- PbHfO3 [Imma], no spin: DFT (r2SCAN) formation energy from the elements -2.75 eV per atom
- ordered HfSe0.4S2.6 [P2_1/m, No. 11]: HSE06+D3 formation energy from the elements -1.38 eV per atom
- MgZnTe2 [F-43m]: DFT (r2SCAN) formation energy from the elements -0.79 eV per atom
- RbRh2H7 [Cmmm, No. 65]: r²SCAN+rVV10 formation energy from the elements -0.13 eV per atom
- Ca2HgBiAs [Cmc2_1, No. 36]: DFT (r2SCAN) formation energy from the elements -0.89 eV per atom
- SrSn2Cl6 [P2_12_12_1, No. 19]: r²SCAN+rVV10 formation energy from the elements -1.78 eV per atom
- LiBe3B2 [P6/mmm, No. 191]: DFT (PBE) formation energy from the elements 0.20 eV per atom
- ternary skutterudite Ge3Ir2Se3 [R-3, No. 148]: r²SCAN+rVV10 formation energy from the elements -0.52 eV per atom
- Sr2Al2SnSi [Imm2, No. 44]: DFT (r2SCAN) formation energy from the elements -0.47 eV per atom
- Li2Sn3 [P4/mmm]: DFT (r2SCAN) formation energy from the elements -0.24 eV per atom
- BaIr2B2 [I4/mmm, No. 139]: DFT (r2SCAN) formation energy from the elements -0.60 eV per atom
- CaCl2 [Fm-3m]: r²SCAN+rVV10 formation energy from the elements -2.77 eV per atom; vs measured: CaCl2 (hydrophilite, Pnnm): formation enthalpy -795 kJ/mol (298 K)
- CaLuC4 [C2/m, No. 12]: DFT (r2SCAN) formation energy from the elements -0.23 eV per atom
- Sr2GaSn [Amm2, No. 38]: DFT (r2SCAN) formation energy from the elements -0.68 eV per atom
- Ga2BAs2O8(AsO4) [C2, No. 5]: hybrid DFT (HSE06) formation energy from the elements -1.61 eV per atom
- K3NaHfTe4 [Pnma, No. 62]: r²SCAN+rVV10 formation energy from the elements -1.14 eV per atom